First-principles data

Q: What does HSE06 on r2SCAN geometries give for an O atom (bonded to 1 In, 1 Ga and 1 Zn; 2.77 Å from the defect) at an O vacancy holding two H (charge +2; as one H on metal and a hydroxyl; the missing O was bonded to 2 Ga and 1 Zn; nearest metals Ga at 1.7 Å, Zn at 1.9 Å, Ga at 2.5 Å, Ga at 3.1 Å and In at 3.5 Å) in a-In–Ga–Zn–O with cation ratio In:Ga:Zn = 1:3:2 (remark: such values missed their lab check; a learned potential made the glass)?
A: The C_Q(¹⁷O) is 3.89 MHz.